{"formula": "isolated neutral Co–Cu atom pair", "case": "spin-polarized (unrestricted), lowest state found", "xc": "scalar-relativistic MP2", "remark": "unlike r2SCAN's", "net number of unpaired electrons at 0.5 Å": 0.00, "net number of unpaired electrons at 1.1 Å": 2, "net number of unpaired electrons at 1.3 Å": 0.00}
{"formula": "isolated neutral Se–Y atom pair", "case": "spin-polarized (unrestricted), lowest state found", "xc": "scalar-relativistic MP2", "remark": "unlike r2SCAN's", "net number of unpaired electrons at 1.4 Å": 1, "net number of unpaired electrons at 1.5 Å": 1}
{"formula": "isolated neutral H–Pt atom pair", "case": "spin-polarized (unrestricted), lowest state found", "xc": "scalar-relativistic r2SCAN", "net number of unpaired electrons at 0.7 Å": 1, "net number of unpaired electrons at 0.8 Å": 1, "net number of unpaired electrons at 0.9 Å": 1, "net number of unpaired electrons at 1 Å": 1, "net number of unpaired electrons at 1.1 Å": 1, "net number of unpaired electrons at 1.2 Å": 1}
{"formula": "isolated neutral Tc–Bi atom pair", "case": "spin-polarized (unrestricted), lowest state found", "xc": "scalar-relativistic r2SCAN", "net number of unpaired electrons at 1 Å": 2, "net number of unpaired electrons at 1.1 Å": 2, "net number of unpaired electrons at 1.2 Å": 2, "net number of unpaired electrons at 1.3 Å": 0.00, "net number of unpaired electrons at 1.4 Å": 0.00, "net number of unpaired electrons at 1.5 Å": 2}
{"formula": "an isolated pair of neutral H and Si atoms", "case": "lowest electronic state found, spin-unrestricted", "xc": "scalar-relativistic r2SCAN", "net number of unpaired electrons at 0.25 Å": 3, "net number of unpaired electrons at 0.3 Å": 3, "net number of unpaired electrons at 0.35 Å": 3, "net number of unpaired electrons at 0.4 Å": 3, "net number of unpaired electrons at 0.45 Å": 3, "net number of unpaired electrons at 0.5 Å": 3}
{"formula": "an isolated pair of neutral Ar and Co atoms", "case": "lowest electronic state found, spin-unrestricted", "xc": "scalar-relativistic r2SCAN", "net number of unpaired electrons at 1.1 Å": 1, "net number of unpaired electrons at 1.2 Å": 1, "net number of unpaired electrons at 1.3 Å": 1, "net number of unpaired electrons at 1.4 Å": 1, "net number of unpaired electrons at 1.5 Å": 1, "net number of unpaired electrons at 1.6 Å": 1}
{"formula": "isolated neutral Na–V atom pair", "case": "spin-polarized (unrestricted), lowest state found", "xc": "scalar-relativistic PBE0", "remark": "unlike r2SCAN's", "net number of unpaired electrons at 0.9 Å": 0.00}
{"formula": "isolated neutral C–Cd atom pair", "case": "spin-polarized (unrestricted), lowest state found", "xc": "scalar-relativistic r2SCAN", "remark": "spin-contaminated, so the true ground state's may differ", "net number of unpaired electrons at 2 Å": 2}
{"formula": "isolated neutral N–Kr atom pair", "case": "spin-polarized (unrestricted), lowest state found", "xc": "scalar-relativistic r2SCAN", "net number of unpaired electrons at 0.5 Å": 1, "net number of unpaired electrons at 0.6 Å": 1, "net number of unpaired electrons at 0.7 Å": 1, "net number of unpaired electrons at 0.8 Å": 1, "net number of unpaired electrons at 0.9 Å": 1, "net number of unpaired electrons at 1 Å": 1}
{"formula": "isolated neutral He–Ar atom pair", "case": "spin-polarized (unrestricted), lowest state found", "xc": "scalar-relativistic r2SCAN", "net number of unpaired electrons at 0.4 Å": 0.00, "net number of unpaired electrons at 0.45 Å": 0.00, "net number of unpaired electrons at 0.5 Å": 0.00, "net number of unpaired electrons at 0.6 Å": 0.00, "net number of unpaired electrons at 0.7 Å": 0.00, "net number of unpaired electrons at 0.9 Å": 0.00}
{"formula": "isolated neutral Sn–Hg atom pair", "case": "spin-polarized (unrestricted), lowest state found", "xc": "scalar-relativistic PBE0", "remark": "unlike r2SCAN's", "net number of unpaired electrons at 0.4 Å": 0.00}
{"formula": "isolated neutral Cs–Hg atom pair", "case": "spin-polarized (unrestricted), lowest state found", "xc": "scalar-relativistic r2SCAN", "net number of unpaired electrons at 2.6 Å": 1, "net number of unpaired electrons at 2.8 Å": 1, "net number of unpaired electrons at 3 Å": 1, "net number of unpaired electrons at 3.25 Å": 1, "net number of unpaired electrons at 3.5 Å": 1, "net number of unpaired electrons at 3.75 Å": 1}